First-principles data

near-interfacial F_i defect in an a-Al₂O₃/a-InGaZn₄O₇ stack, 0.3 Å into the amorphous Al2O3 from interface 1, bonded to 2 Al at charge +3, bonded to 1 Al + 1 Zn at charge -1 / HISS (remark: one site in one model; a metastable level in HSE06; includes a wider rearrangement of the stack; involves a charge at which the stack's own anions bond to each other; the defect moves or rebonds away from this site; not converged with the cell's size; its depth differs with its charge; the same calculation in HSE06 missed its lab check) / +3/0 trap level above the valence band edge of amorphous InGaZn₄O₇: 1.41 eV
near-interface W_Zn in an a-HfO₂/a-InGaZn₄O₇ stack, 0.3 Å into the amorphous HfO2 from interface 1 / HSE06 (remark: one site in one model; one charge is only metastable; includes a wider rearrangement of the stack; this method missed its lab check) / +4/+3 trap level above the valence band edge of amorphous InGaZn₄O₇: 3.00 eV / +3/+2 trap level above the valence band edge of amorphous InGaZn₄O₇: 3.61 eV